## Y3Ru [Pnma, No. 62]
r2SCAN results
calculated E_gap: 0.00 eV

## Ta3VO10 [Pm, No. 6], Cl_O defect (site 3 of 10), 10% Cl-doped
PBE results
unit cell dimension a: 3.904 angstrom
cell parameter along the b axis: 3.916 angstrom
lattice constant c: 12.93 angstrom
mean dopant-site bond length (CN = 3): 2.446 angstrom
change in cell volume per atom: 2.636 %

## La2AgCuSi2 [P-6m2, No. 187]
RPBE results
calculated E_gap: 0.00 eV

## Zr3GeO8 [I-42m, No. 121], Y_Zr defect (8-fold site), on 1 of 6 sublattice sites
PBEsol results
remark: doubtful
total spin moment per cell: 0.966 μ_B

## NaScSe2O6 [Pnma, No. 62], Hf_Sc defect, on 1 of 4 sublattice sites
r2SCAN results
unit cell dimension a: 12.68 angstrom
cell parameter along the b axis: 5.477 angstrom
lattice constant c: 8.201 angstrom
mean dopant-site bond length (CN = 6): 2.081 angstrom
change in cell volume per atom: -0.653 %

## ZrO2 (zirconium dioxide) [Pca2_1, No. 29], (100) slab, 10.5 Å thin film
PBE results
ionisation energy: 7.30 eV

## ordered In0.4Al0.6P0.8As0.2 [Imm2, No. 44]
PET-OMat-S (machine-learned potential) results
lowest Γ-point phonon frequency excluding acoustic modes (imaginary reported as negative): 60.42 1/cm

## Ag3Li3Ga2 [P-6m2, No. 187], neutral V_Ga defect (site 2 of 2), vs. pure elements, 24 atoms/cell
PBE+D3(BJ) results
remark: doubtful: it includes the strain energy of another functional's geometry
formation energy: 1.22 eV

## GeLu2TiO6 [R3, No. 146]
LDA results
formation enthalpy: -3.32 eV/atom

## Cs6O2ICl [P-6m2], (11-20) surface, 12.2 Å film
PBE results
calculated E_gap: 1.06 eV

## GeBiSbTe4 [R3m, No. 160]
rVV10 results
remark: doubtful: it includes the strain energy of another functional's geometry
formation enthalpy: -0.14 eV/atom

## W (tungsten), (110)-cut slab, film thickness ~11 Å
PBE results
work function: 4.75 eV